compound	system	functional	remark	(+1/0) charge transition level above the VBM of amorphous InGaZn$_4$O$_7$ [eV]
N replacing O near the interface of an amorphous Al$_2$O$_3$ layer on amorphous InGaZn$_4$O$_7$	at a depth of 6.4 Å in amorphous InGaZn$_4$O$_7$ from interface 1	TASK	one site in one model; a metastable level in HSE06; the glass itself may hold the carrier; includes a wider rearrangement of the stack; the same calculation in HSE06 missed its lab check	0.71
near-interfacial V_O in an amorphous HfO$_2$/InGaZn$_4$O$_7$ bilayer, both layers amorphous	a-InGaZn$_4$O$_7$ side, 6.7 Å from interface 1, local coordination 2 Ga + 1 Zn	TASK	one site in one model; a metastable level in HSE06; the glass itself may hold the carrier; the same calculation in HSE06 missed its lab check	0.77